Calculated properties

PET-OMat-S (machine-learned potential) run on Sc₃NiCu₂ intermetallic [Cmmm, No. 65], under biaxial strain of -1.5% in the (001) plane finished: E(ε) − E(0) = 2.504 meV atom⁻¹, mean in-plane stress σ_∥ (positive = tensile) = -1.586 GPa
PBEsol run on Au2S [Pn-3m], +1.6% uniaxial strain along [111] finished: E(ε) − E(0) = 0.198 meV atom⁻¹, uniaxial normal stress (compression negative) = 0.162 GPa
PBEsol run on potassium tin hafnium selenide K₂SnHfSe₄ [P2/m, No. 10], +3.38% shear, axes [100] and [010] finished: E(ε) − E(0) = 3.028 meV atom⁻¹, stress in shear = 1.050 GPa
PET-MAD-S 1.6+D3(BJ) (machine-learned potential) run on cesium rubidium iridium sulfide CsRb₂Ir₃S₆ [Cm, No. 8], under biaxial strain of -2% in the (001) plane finished: E(ε) − E(0) = 8.728 meV atom⁻¹, mean in-plane stress σ_∥ (positive = tensile) = -3.307 GPa
PET-OMAD-S (machine-learned potential) run on copper cadmium gallium sulfide CuCdGaS₃ [Cm, No. 8], under biaxial strain of +3% in the (001) plane finished: E(ε) − E(0) = 9.747 meV atom⁻¹, mean in-plane stress σ_∥ (positive = tensile) = 2.536 GPa
PBEsol run on gallium aluminum nitride Ga₃AlN₄ [I4̄2m, No. 121], under uniaxial strain of -3% in the [001] direction finished: E(ε) − E(0) = 5.067 meV atom⁻¹, uniaxial normal stress (compression negative) = -4.585 GPa
r2SCAN run on Sn₄GeTe₅ [I4, No. 79], +3.38% shear, axes [100] and [001] finished: E(ε) − E(0) = -1.905 meV atom⁻¹, stress in shear = 0.042 GPa
CHGNet 0.3.0 (machine-learned potential) run on CoSb2-type IrN₂, under biaxial strain of +1.2% in the (010) plane (remark: doubtful) finished: E(ε) − E(0) = 4.050 meV atom⁻¹, mean in-plane stress σ_∥ (positive = tensile) = 6.515 GPa